Calculated properties

formula  symmetry  case  method  remark  result
Nb2IrS6  C2/m  sheet, 1 layer  rMS-RPBEl  -  density of states within about 0.2 eV of the Fermi level 0.150 states/eV per atom
tetragonal Sr4SnP  No. 123  (101) surface, 17.4 Å film  MS-B86bl  -  density of states within about 0.2 eV of the Fermi level 0.475 states/eV per atom
tetragonal Rh5Cu  No. 123  (101) surface, 10.4 Å film  DFT-HSE06  -  density of states within about 0.2 eV of the Fermi level 0.875 states/eV per atom
tetragonal NiCu4  No. 139  (101) surface, 9.9 Å film  vdW-DF-cx  -  density of states within about 0.2 eV of the Fermi level 0.608 states/eV per atom
RhAs  Pnma  (100) surface, 5.6 Å film  WC  -  density of states within about 0.2 eV of the Fermi level 0.846 states/eV per atom
Mg2CuNiGe2  -  slab cut parallel to the (010) plane, about 12 Å thick ({001} on the underlying tetragonal axes), with Zn for the outermost Mg  mBEEF  -  density of states within about 0.2 eV of the Fermi level 0.441 states/eV per atom
rhombohedral Hf2TaSe6  No. 148  two-dimensional structure, 3 layers  HSEsol  -  density of states within about 0.2 eV of the Fermi level 0.342 states/eV per atom
rhombohedral SrIrRh2Ga4  No. 166  (10-10) surface, 6.1 Å film  DFT-PBEsol  -  density of states within about 0.2 eV of the Fermi level 0.620 states/eV per atom
orthorhombic CrIr  No. 65  (100) surface, 8.6 Å film  r2SCAN+rVV10  doubtful: the run may have ended in a false, metastable or unconverged electronic or spin state  density of states within about 0.2 eV of the Fermi level 1.077 states/eV per atom; spin polarisation near the Fermi level 39.38 %; largest spin moment on one atom 3.709 μB
Y2AgSe  Cmcm  (110) surface, 11.7 Å film  optB86b-vdW  -  density of states within about 0.2 eV of the Fermi level 0.771 states/eV per atom
orthorhombic TaAsTe  No. 71  (100) surface, 5.4 Å film  vdW-DF-C09  -  density of states within about 0.2 eV of the Fermi level 0.556 states/eV per atom
tetragonal Ta2Rh  No. 140  (101) surface, 11.9 Å film  DFT-PBEsol  -  density of states within about 0.2 eV of the Fermi level 0.966 states/eV per atom
trigonal RhPd  No. 164  -  DFT-PBEsol  -  density of states within about 0.2 eV of the Fermi level 1.890 states/eV per atom; mean Fermi velocity 2.718 10⁵ m/s
orthorhombic Ag2CuAl4  No. 44  (010) surface, 5.8 Å film  DFT-HSE06  doubtful: the cell's symmetry or starting geometry may have kept it from a lower structure  density of states within about 0.2 eV of the Fermi level 0.312 states/eV per atom
LaPt  Cmcm  (100) surface, 3.9 Å film  DFT-r2SCAN  doubtful: the k-mesh, or the interpolation on it, may be too coarse  density of states within about 0.2 eV of the Fermi level 0.596 states/eV per atom
Cr2B  I4/mcm  (100) surface, 10.2 Å film  DFT-PBEsol  -  density of states within about 0.2 eV of the Fermi level 0.894 states/eV per atom; spin polarisation near the Fermi level 9.38 %; largest spin moment on one atom 1.320 μB